Compound  Symmetry  Method  Volume [Å³/atom]
rhombohedral Zn3Hg2Se2Te3  R3m  PET-OMAD-S (machine-learned potential)  28.2
BaCaCoWO6  F-43m  WC  12.4
orthorhombic BiSc5Te4  Immm  SevenNet-l3i5 (machine-learned potential)  25.8
monoclinic SnTi2S4Te2  Cm  rVV10  25.0